Computed values

LDA (VWN) run on HfSeTe (P3m1) finished: electronic density of states near the Fermi level (within about 0.2 eV) = 0.206 states/eV per atom, mean Fermi speed = 3.572 10⁵ m/s
optB88-vdW run on ordered Zr0.5Ti0.5Si2 (Amm2), (010) surface plane, 3.6-Å-thick slab finished: electronic density of states near the Fermi level (within about 0.2 eV) = 0.879 states/eV per atom